First-principles data

N12 run on SrFe2O6 (P63/mcm) (remark: not the ground state) finished: lowest optical phonon at the zone centre (negative if imaginary) = -138.9 cm⁻¹
RS-DDH run on C20H10N2 (P-1), pressurized to 6 GPa finished: calculated smallest direct gap = 1.536 eV
DFT-r2SCAN run on Hf2TeSe (P-6m2) (remark: doubtful) finished: volume = 21.1 Å³/atom
optB88-vdW run on A15 Nb3Au finished: Poisson's ratio (Hill average) = 0.352, longitudinal speed of sound in a polycrystal = 5.001 km/s, transverse speed of sound in a polycrystal = 2.389 km/s, elastic Debye temperature = 305.4 K; vs experiment: Debye temperature 280 K (A15, calorimetric)
DFT-PBEsol run on Cu8GaGe2 (Immm) finished: density of states within about 0.4 eV of the Fermi level = 0.273 states/eV per atom, shear modulus (Hill average) = 40.44 GPa, Young's modulus (Hill average) = 110.3 GPa, Poisson's ratio (Hill average) = 0.364, longitudinal speed of sound in a polycrystal = 4.685 km/s, transverse speed of sound in a polycrystal = 2.167 km/s
MACE-MPA-0 (machine-learned potential) run on Ca3Sc3Si2TaO14 (P321) finished: formation energy = -3.33 eV/atom
DFT-PBEsol run on Sn2TeSe (P-6m2) finished: volume = 28.9 Å³/atom
DFT-r2SCAN run on Rh2Al2Sn (P-3m1) finished: density = 7.515 g/cm³, mean distance to the nearest neighbour = 2.499 Å, lattice constant a = 4.334 Å, lattice constant c = 5.142 Å, mean distance from the Al site to its 11 nearest neighbours = 2.841 Å
DFT-PBEsol run on Hf4CN2 (P-1) finished: density of states within about 0.4 eV of the Fermi level = 0.281 states/eV per atom
DFT-HSE06 run on BaCuMnTe3 (P21/m) finished: net magnetic moment = 0.67 μB/atom
DFT-HSE06 run on NaZrPO5 (C2/c) finished: calculated band gap = 5.90 eV
GAM run on TiVPt2Se8 (P2/m), in the unit cell of ZrVPt2Se8 finished: calculated band gap = 0.00 eV
DFT-PBEsol run on BeHg4Se5 (I-4) finished: formation energy = -0.30 eV/atom
rVV10 run on C23H11F5O2S2 (P-1) finished: lowest optical phonon at the zone centre (negative if imaginary) = 33.18 cm⁻¹
SevenNet-l3i5 (machine-learned potential) run on SrPtAg4 (P-6m2) finished: bulk modulus = 74 GPa
DFT-PBEsol run on Nb4ReMo (Cmmm), pressurized to 4.5 GPa finished: volume = 16.2 Å³/atom